hybrid DFT (HSE06) gives Rb2MgCdH6 (Fm-3m) a theoretical minimum direct energy gap of 1.89 eV.

r²SCAN+U gives Sr5Co2Fe2O11 (C2/m) an enthalpy of formation of -2.3 eV per atom.

DFT (r2SCAN) predicts that Mg(CO2)(SO4) (Imm2) has a magnetic moment of 0.0 μ_B/atom.

DFT (r2SCAN) gives ScHf2Ta2N4 (R-3m) a V/N of 12 A^3/atom.

r²SCAN+U predicts that CoAs2O6 (P-31m) has an enthalpy of formation of -1.4 eV per atom.

DFT (r2SCAN) gives ZnWN2 (P63mc) a volumetric mass density of 10.96 g/cm^3, an energy above the lowest-energy combination of other phases of 26 meV per atom and a cohesion energy of 5.18 eV per atom.

hybrid DFT (HSE06) gives AgCd3SeI5 (Cm) a theoretical minimum direct energy gap of 2.36 eV, a volumetric mass density of 4.66 g/cm^3 and an energy above the lowest-energy combination of other phases of 16 meV per atom.

r²SCAN+rVV10 predicts that CaPt2Be (P63/mmc) has a magnetic moment of 0.0 μ_B/atom.

DFT (r2SCAN) predicts that MgAuAl (F-43m) has an enthalpy of formation of -0.5 eV per atom.

DFT-PBE gives SmPdPb (P-62m) a V/N of 24 A^3/atom.

DFT (r2SCAN) predicts that Ca4Ag4Al (I4/mmm) has a theoretical electronic band gap of 0.0 eV.

HSEsol gives BaMgS2 (I-42d) a theoretical minimum direct energy gap of 3.76 eV, a volumetric mass density of 3.59 g/cm^3 and an energy above the lowest-energy combination of other phases of 128 meV per atom.